Computed values

## Nb4W3 (R-3m), (0001) surface, 19.4 Å film
TASK results
remark: doubtful
density of electronic states g(E) within roughly 0.2 eV on either side of the Fermi level: 0.643 states/eV per atom

## Mg<sub>8</sub>In<sub>3</sub> (C2/m, #12), (100)-oriented surface, film 14.4 angstroms in thickness
LDA results
density of electronic states g(E) within roughly 0.2 eV on either side of the Fermi level: 0.425 states/eV per atom

## Sc<sub>6</sub>Rh<sub>5</sub>Ge (Immm, #71), (001)-oriented surface, film 20.5 angstroms in thickness
HSE06 results
density of electronic states g(E) within roughly 0.2 eV on either side of the Fermi level: 0.424 states/eV per atom

## Sr<sub>3</sub>NiAg (C2/m, #12), (010)-oriented surface, film 8.2 angstroms in thickness
r²SCAN results
remark: doubtful: the cells may differ in a second way, such as a distortion that only some of them made, so their differences needn't come from the stated change
density of electronic states g(E) within roughly 0.2 eV on either side of the Fermi level: 0.716 states/eV per atom

## Pd2Au2Ag3 (C2/m), (110) surface, 11.0 Å film
HSE06 results
density of electronic states g(E) within roughly 0.2 eV on either side of the Fermi level: 0.236 states/eV per atom

## Sb3Te2Se2 (C2/m)
HSE06 results
density of electronic states g(E) within roughly 0.2 eV on either side of the Fermi level: 0.341 states/eV per atom

## TiIrO<sub>4</sub>, (110)-oriented slab, ~9 Å slab cut parallel to {100} of the tetragonal parent structure, with Se occupying the outermost O sites
TM results
density of electronic states g(E) within roughly 0.2 eV on either side of the Fermi level: 0.472 states/eV per atom

## Ti<sub>8</sub>Ir<sub>2</sub>Ga (C2/m, #12), (110)-oriented surface, film 12.3 angstroms in thickness
HSE06 results
density of electronic states g(E) within roughly 0.2 eV on either side of the Fermi level: 0.562 states/eV per atom

## Ni<sub>3</sub>Sb (I4/mmm, #139), (100)-oriented surface, film 9.2 angstroms in thickness
HSE06 results
density of electronic states g(E) within roughly 0.2 eV on either side of the Fermi level: 0.591 states/eV per atom

## RuZn<sub>2</sub>Si (P6<sub>3</sub>/mmc, #194), (10-10)-oriented surface, film 6.9 angstroms in thickness
BEEF-vdW results
remark: doubtful
density of electronic states g(E) within roughly 0.2 eV on either side of the Fermi level: 0.465 states/eV per atom

## TaWCr<sub>2</sub> (Fm-3m, #225), (110)-oriented surface, film 4.3 angstroms in thickness
r²SCAN results
density of electronic states g(E) within roughly 0.2 eV on either side of the Fermi level: 1.179 states/eV per atom

## RuNiCu<sub>2</sub> (R3m, #160), (11-20)-oriented surface, film 5.1 angstroms in thickness
r²SCAN results
remark: doubtful: the cells may be in different spin or electronic states, so their differences needn't come from the stated change
density of electronic states g(E) within roughly 0.2 eV on either side of the Fermi level: 1.151 states/eV per atom

## BaRhTeO<sub>6</sub>, (11-20)-oriented slab, thickness: approx. 8 Å, indexing: ordered cell, substitution: Se for outermost O
HSE06 results
density of electronic states g(E) within roughly 0.2 eV on either side of the Fermi level: 0.211 states/eV per atom
spin polarization around the Fermi energy: 98.15 %
maximum site-projected spin moment: 0.384 Bohr magnetons

## Y<sub>3</sub>Ag<sub>2</sub>Al (P-3m1, #164)
TM results
density of electronic states g(E) within roughly 0.2 eV on either side of the Fermi level: 0.800 states/eV per atom

## Ti<sub>2</sub>ZnO (Cmcm, #63), (001)-oriented surface, film 8.2 angstroms in thickness
LDA results
density of electronic states g(E) within roughly 0.2 eV on either side of the Fermi level: 0.719 states/eV per atom

## ScB<sub>4</sub> (P4/mbm, #127), (100)-oriented surface, film 13.8 angstroms in thickness
r²SCAN results
density of electronic states g(E) within roughly 0.2 eV on either side of the Fermi level: 0.185 states/eV per atom